Task: estimate the RPA@r2SCAN result for MgHgSe2 in P4/mmm.
Answer: energy of mixing from MgSe and HgSe in the Fm-3m structure 47.04 meV/atom

Q: What does DFT (r2SCAN) give for CaFe2HfO6 in R3, #146 (remark: not the ground state)?
A: The energy of formation is -2.56 eV/atom.

Task: estimate the PET-MAD-S 1.6 (machine-learned potential) result for ZrCu2Zn in Fm-3m, #225.
Answer: energy of formation -0.26 eV/atom

Q: What does PET-OMAD-S (machine-learned potential) give for SiS2 in Cc?
A: The shear modulus (Hill average) is 17.52 GPa, the Young's modulus (Hill average) is 42.80 GPa, the Poisson's ratio (Hill average) is 0.221, the longitudinal speed of sound in a polycrystal is 4.690 km/s, the transverse speed of sound in a polycrystal is 2.806 km/s and the elastic Debye temperature is 325.4 K.